DFT results

formula & space group & case & method & remark & result \\
\hline
Pb2SnSe2Te & P-3m1 & Cl substituting for Te, 1 in 4 & LDA & doubtful: it includes the strain energy of another functional's geometry & substitution energy -0.84 eV \\
Pt$_{2}$Zn$_{4}$AlSi & - & (11-20)-cut slab, about 10 Å thick (on the ordered crystal's own axes), with Ni for the outermost Pt & r²SCAN & - & work function 4.73 eV \\
AgZn$_{2}$GaS$_{4}$ & - & (100)-cut slab, about 11 Å thick ({110} on the underlying tetragonal axes), with Te for the outermost S & HISS+SOC & - & ionization energy 6.10 eV \\
CaPd$_{3}$Ge$_{2}$ & P6$_{3}$/mmc, hexagonal & neutral Pd monovacancy (VPd) (7-fold site), 36-atom cell & r²SCAN & - & mean outward shift of the defect site's first shell of neighbours -0.174 Å; largest shift of a host atom 0.288 Å \\
ZrSnSe$_{3}$Te & Cc, monoclinic & - & rev-vdW-DF2 & - & formation energy -0.71 eV per atom \\
Tl$_{2}$WCl$_{4}$Br$_{2}$ & C2/m, monoclinic & neutral Tl monovacancy (VTl), 36-atom cell & r2SCAN+SOC & - & density of states within about 0.4 eV of the Fermi level 0.688 states/eV per atom \\
AlBN2 & Pc & - & GGA-PBEsol & - & calculated band gap 2.57 eV \\
BiNbO4 & C2/c & - & GGA-PBEsol & - & lowest optical phonon at the zone centre (negative if imaginary) 76.17 cm⁻¹ \\